Computed values

1. ZrO2 in the tetragonal P42/nmc structure with La replacing 6.25% of the cations, charge-balanced by vacancies on 1.56% of the O sites, epitaxially strained to the (111) plane of the polar phase at +1% biaxial strain, in its own lowest-energy orientation, single Zr30La2O63 SQS: GGA-PBEsol (remark: not checked against measurements; the tetragonal cell is distorted, and is tetragonal only on average) minimum pseudocubic lattice parameter 5.126 Å, intermediate-length cell edge in the pseudocubic setting 5.127 Å, largest pseudocubic lattice parameter 5.225 Å
2. monoclinic (P21/c) HfO2 with Y on 6.25% of the cation sites and compensating vacancies on 1.56% of the O sites, clamped to the polar phase's (001) plane at -3% biaxial strain, in its own lowest orientation, one quasi-random Hf30Y2O63 cell: GGA-PBEsol (remark: not checked against measurements) minimum pseudocubic lattice parameter 4.882 Å, intermediate-length cell edge in the pseudocubic setting 5.084 Å, largest pseudocubic lattice parameter 5.408 Å
3. polar orthorhombic (Pca21) Hf0.5Zr0.5O2 with Gd on 6.25% of the cation sites and compensating vacancies on 1.56% of the O sites, epitaxially strained to the (001) plane of the polar phase at +3% biaxial strain, in its own lowest-energy orientation, single Hf15Zr15Gd2O63 SQS: GGA-PBEsol (remark: not checked against measurements) minimum pseudocubic lattice parameter 4.962 Å, intermediate-length cell edge in the pseudocubic setting 5.204 Å, largest pseudocubic lattice parameter 5.417 Å
4. germanium-doped ZrO2, antipolar orthorhombic phase (Pbca), dopant concentration 6.25% of cation sites, epitaxially strained to the (001) plane of the polar phase at +1% biaxial strain, in its own lowest-energy orientation, single Zr30Ge2O64 SQS: r²SCAN (remark: not checked against measurements) minimum pseudocubic lattice parameter 4.977 Å, intermediate-length cell edge in the pseudocubic setting 5.104 Å, largest pseudocubic lattice parameter 5.372 Å
5. tetragonal ZrO2 (P42/nmc) whose cation sites are 6.25% Gd and 3.12% Ge and whose O sites are 1.56% vacant for charge compensation, fully relaxed, single Zr29Gd2GeO63 SQS: r²SCAN (remark: not checked against measurements) minimum pseudocubic lattice parameter 5.116 Å, intermediate-length cell edge in the pseudocubic setting 5.116 Å, largest pseudocubic lattice parameter 5.200 Å
6. Y+Ta co-substituted Hf0.5Zr0.5O2 with the tetragonal P42/nmc structure (cation-site fractions: 6.25% Y, 6.25% Ta), epitaxially strained to the (001) plane of the polar phase at 0% biaxial strain, in its own lowest-energy orientation, single Hf14Zr14Y2Ta2O64 SQS: r2SCAN+rVV10 (remark: not checked against measurements) minimum pseudocubic lattice parameter 5.050 Å, intermediate-length cell edge in the pseudocubic setting 5.077 Å, largest pseudocubic lattice parameter 5.255 Å
7. polar orthorhombic (Pca21) Hf0.5Zr0.5O2 with Ca on 3.12% of the cation sites and compensating vacancies on 1.56% of the O sites, epitaxially strained to the (001) plane of the polar phase at +1% biaxial strain, in its own lowest-energy orientation, single Zr16Hf15CaO63 SQS: r²SCAN (remark: not checked against measurements) minimum pseudocubic lattice parameter 5.035 Å, intermediate-length cell edge in the pseudocubic setting 5.106 Å, largest pseudocubic lattice parameter 5.322 Å
8. ZrO2 in the tetragonal P42/nmc structure with Ca replacing 3.12% of the cations, charge-balanced by vacancies on 1.56% of the O sites, epitaxially strained to the (001) plane of the polar phase at -3% biaxial strain, in its own lowest-energy orientation, single Zr31CaO63 SQS: r2SCAN+rVV10 (remark: not checked against measurements) minimum pseudocubic lattice parameter 4.913 Å, intermediate-length cell edge in the pseudocubic setting 5.115 Å, largest pseudocubic lattice parameter 5.237 Å
9. monoclinic (P21/c) ZrO2 with Ge on 3.12% of the cation sites and uncompensated vacancies on 1.56% of the O sites, stress-free, one quasi-random Zr31GeO63 cell: GGA-PBEsol (remark: not checked against measurements) minimum pseudocubic lattice parameter 5.125 Å, intermediate-length cell edge in the pseudocubic setting 5.218 Å, largest pseudocubic lattice parameter 5.300 Å
10. monoclinic (P21/c) ZrO2 with Ga on 6.25% of the cation sites and compensating vacancies on 1.56% of the O sites, clamped to the polar phase's (001) plane at +1% biaxial strain, in its own lowest orientation, one quasi-random Zr30Ga2O63 cell: GGA-PBEsol (remark: not checked against measurements) minimum pseudocubic lattice parameter 5.091 Å, intermediate-length cell edge in the pseudocubic setting 5.175 Å, largest pseudocubic lattice parameter 5.300 Å
11. t-Hf0.5Zr0.5O2 (P42/nmc), epitaxially strained to the (001) plane of the polar phase at +1% biaxial strain, in its own lowest-energy orientation, single Hf16Zr16O64 SQS: r2SCAN+rVV10 (remark: not checked against measurements) minimum pseudocubic lattice parameter 5.041 Å, intermediate-length cell edge in the pseudocubic setting 5.090 Å, largest pseudocubic lattice parameter 5.303 Å
12. vacancy-compensated Sr-doped Hf0.25Zr0.75O2 (monoclinic, P21/c) with 3.12% Sr on cation sites and 1.56% vacancies on O sites, fully relaxed, single Zr24Hf7SrO63 SQS: r2SCAN+rVV10 (remark: not checked against measurements) minimum pseudocubic lattice parameter 5.129 Å, intermediate-length cell edge in the pseudocubic setting 5.234 Å, largest pseudocubic lattice parameter 5.295 Å